At the DFT (PBEsol) level, AuBa2N (R3m, #160) shows an elastic constant C13 of 29.67 GPa, an elastic constant C33 of 83.29 GPa, an elastic constant C44 of 22.62 GPa, a Poisson's ratio (Hill average) of 0.324, a longitudinal speed of sound in a polycrystal of 2.928 km/s and a transverse speed of sound in a polycrystal of 1.495 km/s.

According to DFT (r2SCAN), In2Rh (I4/mcm, #140) (remark: doubtful: the cell's symmetry or starting geometry may have kept it from a lower structure) has a formation energy of -0.41 eV per atom.

At the hybrid DFT (HSE06) level, K2MgTiTe4 (I-42m) shows a lowest optical phonon at the zone centre (negative if imaginary) of 50.82 cm⁻¹.

At the MACE-MPA-0 (machine-learned potential) level, ZnMg4O5 (R-3m, #166) shows a lowest optical phonon at the zone centre (negative if imaginary) of 102.8 cm⁻¹.

According to PET-OMat-S (machine-learned potential), NbTiCAs (P-6m2, #187) has a volume of 13.9 Å³ per atom.

At the AM05 level, MgTl2SiTe4 (I-42m) (+1.5% uniaxial strain along [100]) shows a volume of 31.2 Å³ per atom.

At the SevenNet-0 (machine-learned potential) level, MgGa2S4 (Cmcm) shows a bulk modulus of 76 GPa.

At the DFT (r2SCAN) level, SrBaRbO6I (R3, #146) (keeping the CsBaSrO6I lattice) shows a lowest optical phonon at the zone centre (negative if imaginary) of 71.48 cm⁻¹, a mean electronic relative permittivity of 2.957, a long-wavelength refractive index (mean over directions) of 1.720 and a birefringence (extraordinary less ordinary index) of -0.064.

According to DFT (PBEsol), NiZn5O6 (C2/m, #12) has a magnetic moment of 0.17 μB per atom.

At the DFT (LDA) level, Au2YMg (P4/mmm, #123) shows a density of states within about 0.4 eV of the Fermi level of 0.491 states/eV per atom.

At the DFT (r2SCAN) level, CdNi6Ta (P4/mmm, #123) shows a lowest optical phonon at the zone centre (negative if imaginary) of 111.3 cm⁻¹.

At the MACE-MPA-0 (machine-learned potential) level, Zn2GeSiAs4 (I-42m, #121) shows a bulk modulus of 64 GPa.